DFT results

With r²SCAN, we obtain for a Ga atom (bonded to 4 O at 1.84 to 1.86 Å) in a-InGaZnO₄ at a low density of 5.53 g/cm³ (defect-free, quenched sample 6) (remark: such values missed their lab check; a learned potential made the glass) a nuclear quadrupole coupling constant C_Q of ⁷¹Ga of -17.3 MHz and an asymmetry parameter η of the electric field gradient tensor of 0.32.
With r2SCAN with semicore states, we obtain for a Ga atom (bonded to 5 O at 1.81 to 2.10 Å) in amorphous Ga2O3 (defect-free, quenched sample 3) (remark: such values missed their lab check; a learned potential made the glass) a nuclear quadrupole coupling constant C_Q of ⁷¹Ga of -18.4 MHz.